1. ordered Zn0.5Hg0.5S0.5Se0.5 (Cc, #9): PBEsol (remark: doubtful: the gap is so narrow that the bands may be inverted) hole effective mass mh* harmonically averaged over directions 0.075 m_e
2. Al2SeSTe (Cc, #9): r2SCAN (remark: doubtful) hole effective mass mh* harmonically averaged over directions 1.692 m_e
3. NaCN4H3O (Pmma, #51), ultrathin sheet, 2-layer stack: HSE06+D3 (remark: doubtful) hole effective mass mh* harmonically averaged over directions 1.989 m_e
4. Ca2HfThBr12 (Pmm2): r²SCAN+D3(BJ) hole effective mass mh* harmonically averaged over directions 1.054 m_e, Hill shear modulus 12.33 GPa, Young's modulus (Voigt–Reuss–Hill average) 31.66 GPa, mixing enthalpy with respect to Pmma CaThBr6 and Pmma CaHfBr6 15.72 meV/atom, ν_VRH 0.284